Computed values

With CCSD(T) with measured sublimation enthalpies and rev-vdW-DF2's formation energy of the solid, we obtain for the reaction 8 Al(CH3CH(CH2)CH3)3(g) + RuCl2(CO)3(g) → RuAl6(s) + 2 AlCl(g) + 12 CH3CH(CH3)CH3(g) + 12 CH3C(CH2)CH3(g) + 3 CO(g) a reaction enthalpy at 298 K of -0.23 eV. Calculations on the reaction 2 TaI5(g) + 11 [Al(CH3)2Cl]2(g) → Ta2Al(s) + 10 Al(CH3)2I(g) + 11 Al(CH3)Cl2(g) + 13 CH3(g) with ωB97M-V with measured sublimation enthalpies and rev-vdW-DF2's formation energy of the solid (remark: this method missed its lab check) yield a reaction enthalpy at 298 K of 32.63 eV.